Simulation summary

compound; symmetry; case; theory; remark; result
a free-standing (101) film of 5 cation layers cut from tetragonal (P42/nmc) Hf0.5Zr0.5O2; -; indexed on a 3.6 × 3.6 × 5.2 Å cell, Hf and Zr in alternate planes, with 1 × (O replaced by 2 F) on each face per 45 Å² cell; r2SCAN+rVV10; not checked against measurements; "mean M–(μ_4-O) bond distance on the face with the lower vacuum energy level 2.21 Å; average Bader charge of 4-fold cation-coordinated oxygen at the lower-vacuum-level surface -1.34 e"
clean Co(0001) surface; -; "reaction [C2H5O]* + HfCl4 → Cl* + [C2H5O]HfCl3 at a full inhibitor layer of ethanol (bound by EtOH → C2H5O* + ½ H2; 5.4 per nm²), A = 1.47 nm² per cell"; optB88-vdW//r2SCAN+rVV10; "not checked against measurements; a lower path may exist; the top may be a constrained point on the way into the layer"; ΔE‡ relative to the separated reactants 0.35 eV
amorphous SiO2 with 4.1 OH per nm²; -; "reaction C2H3O2* + NH3 → AcOH + NH2* at a full inhibitor layer of acetic acid (bound by AcOH + OH* → C2H3O2* + H2O; 3.4 per nm²), 1.45 nm² cell, gas at 10 Pa"; transition-state theory on HSE06-D3(BJ)//r2SCAN+rVV10; "r2SCAN+rVV10 missed its lab check on layers' densities and losses; a higher saddle may lie on the way; one patch of a glass that a learned potential made; the slab has a lower form"; "kB T² d ln k/dT for the reaction from the adsorbed state at 250 °C 0.75 eV; log10[k(250 °C)/s⁻¹] for the adsorbed precursor state reacting 3.8; log kb (base 10, backward reaction, s⁻¹) at 250 °C 7.5; base-10 logarithm of the reactive sticking coefficient, 250 °C -8.0"
rutile TiO2 with 1 Ga for Ti and 1 interstitial H in 8 formula units; -; lowest arrangement found, stress-free, space group P1, the ideal rutile cell's axes a ≤ b; r2SCAN+rVV10; "this method missed its lab check; the cell is polar, so this may be a frozen ferroelectric's response; undoped rutile TiO2 comes out much too soft"; "polar soft-mode frequency ωSM along a 49 cm⁻¹; soft phonon frequency for polarization along b 49 cm⁻¹; ω_soft (E ∥ c) 101 cm⁻¹; soft-mode fraction of the ionic dielectric constant along a 0.34; ratio of the soft-mode dielectric strength to the ionic permittivity along b 0.34; soft-mode fraction of the ionic dielectric tensor component ε_ion,cc 0.57"
H-terminated Si(110) (one H per surface Si atom); -; etch step (*Si)(*SiH)2SiH + HF(g) + NH3(g) → (*Si)(*SiH)2SiF + H2(g) + NH3(g) (HF replacing H, with NH3 as the proton's relay), simulation cell of 1.25 nm²; transition-state theory on rev-vdW-DF2//r2SCAN+rVV10; r2SCAN+rVV10 missed its lab check on barriers; "log10 of the elementary-step rate constant in s⁻¹ from the adsorbed state at T = 25 °C -2.7; log10 of the elementary-step rate constant in s⁻¹ from the adsorbed state at T = 250 °C 3.1; log10 of the elementary-step rate constant in s⁻¹ from the adsorbed state at T = 600 °C 6.1"
gas-phase reaction GeH3(OH) → GeH2 + H2O; -; -; r2SCAN-D4//PBE0-D3(BJ); not checked against measurements; ΔH(298 K) of reaction 181.1 kJ mol⁻¹
bare (-111) surface of monoclinic HfO2; -; W atom (bonded to 6 F, and to O of the surface) of intact adsorbed WF6, coverage = 0.76/nm2; r2SCAN on r2SCAN+rVV10 geometries; at best metastable, as a reacted form is lower; net Bader charge of the tungsten atom in the ground state 3.33 e
Ti; P63/mmc, no. 194; 1/3[-12-10](10-10) slip, normal strain of −3% across the plane (negative = compressive), σ⊥ held at the resulting value and its work included; LDA on r2SCAN geometries; not checked against measurements; unstable stacking-fault energy, also relaxed sideways 319 mJ/m²
In-Zn-O in the amorphous phase (In:Zn at. ratio 5:1); -; "In atom (neighbours O at 2.12, 2.13, 2.16, 2.18 and 2.34 Å; H at 1.98 Å; nearest metal In at 3.16 Å; 1.98 Å from the defect) at interstitial H (charge -1; as H on metal; nearest metals In at 2.0 Å, In at 2.0 Å, In at 2.7 Å, In at 3.1 Å and In at 3.2 Å)"; DFT (r2SCAN); "not checked against measurements; a learned potential made the glass; usually not the lowest form at this charge; includes a lasting rearrangement of the glass; without the cell's charged background, about 0.2 eV higher per unit of positive charge; with the core hole its sign may differ"; "initial-state chemical shift of the In 1s binding energy from its mean in the defect-free film 0.26 eV; initial-state chemical shift of the In 1s XPS binding energy from the same atom's defect-free value -0.15 eV"
amorphous InGaZnO4 generated with a cooling rate of 3 K/ps; -; "In atom (bonded to 5 O and 1 H; to 6 O without the defect; 1.93 Å from the defect) at an O vacancy holding one H (charge -1; as H on metal; the missing O was bonded to 2 In, 1 Ga and 1 Zn; nearest metals Zn at 1.7 Å, Ga at 1.7 Å, In at 2.0 Å, In at 2.3 Å and Zn at 3.2 Å)"; HSE06 on r2SCAN geometries; "such values missed their lab check, which had only other elements; a learned potential made the glass; it may ionize in a larger cell; metals trap two of the electrons, and in HSE06 such forms are almost never as stable as charge +1"; quadrupole coupling constant C_Q of ¹¹⁵In 199 MHz
adlayer of SiCl on the Si termination of NbSi2(10-12); -; in-plane cell area 1.53 nm²; RPBE//rev-vdW-DF2; "not checked against measurements; the surface itself rearranges"; "average formation energy per adsorbate at a coverage of 5.2 nm⁻², relative to gas-phase SiH4, HCl and H2 -1.05 eV; average formation energy per adsorbate at a coverage of 6.5 nm⁻², relative to gas-phase SiH4, HCl and H2 -0.89 eV; average formation energy per adsorbate at a coverage of 10.4 nm⁻², relative to gas-phase SiH4, HCl and H2 -0.35 eV"
the reaction AlBrI* → AlBr* + I* on Al-terminated γ-TiAl(110); -; -; harmonic transition-state theory on rev-vdW-DF2; this method missed its lab check on barriers; "log10 of the forward rate constant in s⁻¹ at 200 °C 10.1; log10 of the forward rate constant in s⁻¹ at 300 °C 10.5; log10 of the forward rate constant in s⁻¹ at 400 °C 10.8; log10 of the backward rate constant in site⁻¹ s⁻¹ at 300 °C and unit coverages 11.8"
4H-SiC; P63mc; Cl on C's site next to interstitial H, 4H polytype, charge +1, C1 symmetry; PBEsol at r2SCAN's lattice; -; d(H–Si) at the defect 1.498 Å
gas-phase reaction Hf(OtBu)4 → Hf(OH)(OtBu)3 + Me2C=CH2; -; -; PBE0-D3(BJ); not checked against measurements; "ΔH(298 K) of reaction 78.1 kJ mol⁻¹; ΔS of reaction at T = 298 K and p = 1 bar 178 J/(mol K)"
SiO2 on the {0001} faces of 4H-SiC; -; "O vacancy (charge +2; 1.7 Å into the amorphous SiO2 from the interface at the C face (000-1) of 4H-SiC; nearest its centre are O at 2.0 Å, Si at 2.0 Å and O at 2.4 Å) in a stack"; PBEsol on HSE06 geometries; "atoms' shifts narrowly missed their lab check; one small model of the interface"; "change in initial-state O 1s binding energy caused by the defect at one atom 3.6 Å from its centre 1.22 eV; change in initial-state O 1s binding energy caused by the defect at one atom 3.9 Å from its centre 0.79 eV; change in initial-state C 1s binding energy caused by the defect at one atom 4.0 Å from its centre 0.95 eV"
V_O defect in amorphous Ga2O3; -; structure 2, 180 atoms per cell, EF = EC, μ = ½E(O2); DFT (r2SCAN); "a learned potential made the glass; not checked against measurements"; E_f + Em (lowest formation energy, long-range migration barrier), q = +2 4.81 eV